| compound | symmetry | theory | Ta 5d orbital occupancy per atom | occupied Ta 5d band center relative to the Fermi level [eV] | Mn 3d orbital occupancy per atom | occupied Mn 3d band center relative to the Fermi level [eV] | Si 3p orbital occupancy per atom | occupied Si 3p band center relative to the Fermi level [eV] |
|---|---|---|---|---|---|---|---|---|
| Mn3Ta2Si | No. 194 | r²SCAN | 4.1 | -2.41 | 5.9 | -2.01 | 3.1 | -4.14 |